compound	case	functional	remark	result
Si DB with Si_2O backbonding near the HfSiO4/Si(001) interface	0.6 Å into the Si from interface 2, the lower (001) face of Si against HfSiO4, total charge 0, reaction: Si-H → bare Si + H in a nearby bond	RPBE	one path at one site in one model; the products have a lower arrangement; the same calculation in HSE06 missed its lab check	ETS − EFS 0.46 eV; energy difference between final and initial states, E_f − Ei 2.08 eV
oxygen vacancy near the a-SiO2/a-InGaZnO4 interface (model 2)	5.4 Å into the amorphous SiO2 from interface 1, total charge +1, reaction: Si-H-Si → Si-Si + H on a nearby anion	HSE06	one path at one site in one model; the products have a lower arrangement; not checked against measurements	ETS − EFS 1.78 eV; energy difference between final and initial states, E_f − Ei 0.38 eV
Si0.5Ge0.5(100)(2×1) with one Cl per dimer atom	etch step (*Ge)(*Si)SiCl2 + HCl(g) → (*Si)SiCl3 + *GeH (HCl breaking the Si-Ge back bond; once the site has reacted with 1 Cl2), simulation cell with a 1.22 nm² cross-section parallel to the surface	HSE06-D3(BJ)//r2SCAN+rVV10 with a ωB97M-V cluster correction	r2SCAN+rVV10 missed its lab check on barriers; a lower path may exist; includes the strain of a crowded layer; one random arrangement of the alloy; other bonds change too	Eb,rev 1.54 eV
Ge(100)-(2×1):H with one H per dimer atom	etch step (*Ge)GeF3 + HF(g) + H2O(g) → *GeH + GeF4(g) + H2O(g) (HF breaking the last Ge-Ge back bond, with H2O as the proton's relay; once the site has reacted with 2 HF), computational cell spanning 1.28 nm² in the surface plane	rev-vdW-DF2//r2SCAN+rVV10	r2SCAN+rVV10 missed its lab check on barriers; may include the relief of strain in an etched pit	transition-state energy relative to the adsorbed products 0.95 eV
low-cristobalite SiO2(101) carrying 4.9 single silanol (≡Si–OH) sites per nm²	etch step (*O)Si(CH3)3 + HF(g) + NH3(g) → *OH + NH3(g) + SiF(CH3)3(g) (HF breaking the last Si-O back bond, with NH3 as the proton's relay), computational cell spanning 1.63 nm² in the surface plane	r2SCAN+rVV10	this method missed its lab check on barriers; a higher saddle may lie on the way; a lower path may exist; other bonds change too; the saddle covers only a later part of the step; the saddle covers only part of the step	transition-state energy relative to the adsorbed products 0.88 eV
Cl-terminated Si(100)-(2×1), one Cl per dimer atom	etch step (*Si)2(*SiCl)Si• + IF5(g) → (*Si)2(*SiCl)SiF + IF4(g) (the dangling bond taking F from IF5), simulation cell with a 1.18 nm² cross-section parallel to the surface	RPBE//r2SCAN+rVV10	r2SCAN+rVV10 missed its lab check on barriers; its electronic state is in doubt; semilocal DFT tends to lower or remove radicals' barriers	ETS − E_products(ads) 2.04 eV; overall barrier height with desorption, max(Ej − Ei) for state j after state i 0.21 eV
V_O defect in the interface region of Si4O5N2 on Si(001)	0.3 Å into the amorphous Si4O5N2 from interface 1, total charge 0, reaction: Si-Si + HF → Si-F + H-Si	HSE06	one path at one site in one model; not checked against measurements	ETS − EFS 2.77 eV
Si_3≡C• defect near the interface of SiO2 on the polar faces of 4H-SiC	0.8 Å into the 4H-SiC from interface 2, the C face, (000-1), of 4H-SiC against SiO2, total charge 0, reaction: C• + H2 → C-H + H	HSE06	one path at one site in one model; the products have a lower arrangement; this method missed its lab check	ETS − EFS 0.15 eV; energy difference between final and initial states, E_f − Ei 0.00 eV
pristine amorphous HfO2 surface	etch step *HfBr3 + HBr(g) → *HfBr3-Br + H (on 1 O) (HBr splitting its H-Br bond; once the site has reacted with 3 HBr), simulation cell with a 1.19 nm² cross-section parallel to the surface	HSE06-D3(BJ)//r2SCAN+rVV10	not checked against measurements; a higher saddle may lie on the way; a lower path may exist; a surface atom is also pulled from its site; one patch of a glass that a learned potential made; other bonds change too; the product isn't quite the equation's; the saddle covers only a later part of the step; the saddle covers only part of the step; the saddle may be that of another motion	Eb,rev 0.82 eV
β-Si3N4(0001) with F and NH coverages of 6.0 and 6.0 nm⁻², respectively	etch step (*N)SiF3 + *Si-F → *N-*Si + SiF4(g), where the two that stay were already bonded before the step (SiF4 leaving, with a neighbour's F; once the site has reacted with 2 HF), simulation cell with a 1.50 nm² cross-section parallel to the surface	rev-vdW-DF2//r2SCAN+rVV10	r2SCAN+rVV10 missed its lab check on barriers; a higher saddle may lie on the way; the product is barely a minimum; the saddle covers only part of the step	ETS − E_products(ads) 0.04 eV
GaN(000-1) surface with spectator H adatoms away from the reaction site	reaction CH3* + H* → CH4(g) (recombinative desorption) at two neighbouring top atoms (N-CH3 and N-H), 0.75 ML H coverage, 1.05 nm² surface cell	r2SCAN+rVV10	this method missed its lab check on barriers; a higher saddle may lie on the way; a spin crossing wasn't calculated; its electronic state is in doubt; the saddle covers only part of the step	barrier for the back reaction of the adsorbed products 0.41 eV
Ge2O≡Si• center near the interface of HfO2/SiO2 with Si0.75Ge0.25(001) coherently strained to Si	0.4 Å into the Si0.75Ge0.25 from interface 4, the lower (001) face of Si0.75Ge0.25 against SiO2, total charge 0, reaction: Si-H + H2O → Si-OH + H2	r2SCAN+rVV10	one path at one site in one model; the products have a lower arrangement; not checked against measurements	ETS − EFS 1.44 eV; energy difference between final and initial states, E_f − Ei 1.00 eV
Ag(111) with 3.5 Cl per nm² on its terrace	etch step *AgCl + *Cl → AgCl2(g) (the Ag is an adatom, and takes Cl from the terrace), 1.15 nm² cell	rev-vdW-DF2//r2SCAN+rVV10	not checked against measurements; the product is barely a minimum	ETS − E_products(ads) 0.03 eV
a Si dangling bond (backed by two Si and one O) near the interface of HfO2 on Si(001)	0.4 Å into the Si from interface 1, the upper (001) face of Si against HfO2, total charge 0, reaction: Si• + HF → Si-F + H	r2SCAN+rVV10	one path at one site in one model; the released atom ends up bonded, not free; an end point may not be fully relaxed; more than one step, with one saddle converged; not checked against measurements	ETS − EFS 1.31 eV
otherwise H-covered 4H-SiC(000-1) with bilayer steps	reaction SiH4(g) → SiH3* + H* (dissociative adsorption) at two neighbouring atoms of a step's edge (bare Si and bare Si), 2.62 nm² cell	RPBE//r2SCAN+rVV10	r2SCAN+rVV10 missed its lab check on barriers; a barrierless path may exist; a spin crossing wasn't calculated; its electronic state is in doubt	energy barrier of the reverse step 2.48 eV